Calculated properties

Crystal, Symmetry, Case, Theory, Remark, Workfunction [eV]
tetragonal Au3V, No. 129, "(100) face, 7.8 Å thick film", r²SCAN+SOC, -, 4.70
hexagonal Au2Nb, No. 191, "(11-20) face, 9.2 Å thick film", GGA-PBEsol, -, 5.17
monoclinic Rh2BaSi2, No. 14, "(010) face, 13.3 Å thick film", BEEF-vdW, -, 3.68
tetragonal CrBr2, No. 136, "(001) face, 5.6 Å thick film", r²SCAN+rVV10, -, 5.51
Y2Al3Si2, C2/m, "(001) surface, 12.9 Å film", r2SCAN meta-GGA, -, 3.73
cubic GaNiRuMg, No. 216, "(110) face, 4.2 Å thick film", HSE06 hybrid DFT, -, 3.79
rhombohedral IrLa2Ca, No. 166, "(11-20) face, 8.3 Å thick film", HSE12+SOC, -, 2.84
tetragonal AgCa2, No. 139, "(100) face, 9.2 Å thick film", r²SCAN+SOC, -, 3.12
Co2Zr2Sc3, -, "slab model of the (001) surface, film thickness ~15 Å, plane indexed on the ordered lattice", LDA+SOC, -, 2.93
RhNi2Te6, P-31m, "(11-20) surface, 6.7 Å film", HSE06 hybrid DFT, -, 5.20
AlB2-type YB2, No. 191, "(10-11) face, 20.5 Å thick film", DFT-LDA, -, 3.46
trigonal Cu2Pt3, No. 164, "(10-10) face, 7.0 Å thick film", BEEF-vdW, -, 5.29
tetragonal AlFe3, No. 139, "(100) face, 10.0 Å thick film", GAM, -, 4.58
L12 CuPd3, -, "(311) face, 11.5 Å thick film", HISS, -, 4.97
Ca2ScCu9, C2/m, "(100) surface, 12.2 Å film", r2SCAN meta-GGA, -, 3.24
tetragonal RhIr2, No. 141, "(001) face, 5.7 Å thick film", optB86b-vdW, -, 5.40
Sr2PtI, P21/m, "(001) surface, 9.0 Å film", GGA-PBEsol, -, 3.10
rhombohedral In4CuPt2, No. 166, "(11-20) face, 10.7 Å thick film", DFT-LDA, -, 4.41
hexagonal InAuZr, No. 189, "(10-10) face, 6.2 Å thick film", r²SCAN+SOC, -, 3.98
rhombohedral PdIr2Cr, No. 166, "(11-20) face, 4.0 Å thick film", HSE06 hybrid DFT, -, 4.25
tetragonal Nb5Te4, No. 87, "(110) face, 14.5 Å thick film", SOGGA, -, 3.78
tetragonal ScY3Mg2, No. 123, "(101) face, 13.9 Å thick film", DFT-LDA, "doubtful: the cells may differ in a second way, such as a distortion that only some of them made, so their differences needn't come from the stated change", 3.36
rhombohedral Ni3Ta, No. 166, "(0001) face, 19.2 Å thick film", r²SCAN+rVV10, -, 5.13
ordered Ta2Ge0.5Si0.5, -, "slab model of the (101) surface, thickness ~8 Å, Ti replacing the outermost Ge atoms", HSE06 hybrid DFT, doubtful: this k-mesh is coarse for a metal, 3.97